compound, symmetry, system, method, electron effective mass m* [m_0], measured
zinc-blende CdTe, F-43m, -1% uniaxial strain along [111], revPBE+D3(BJ), 0.07, "unstrained CdTe (zincblende, F-43m): electron mass = 0.1 m_e (300 K)"
Ga2S3, R-3c, -, PBE+D3, 0.08, -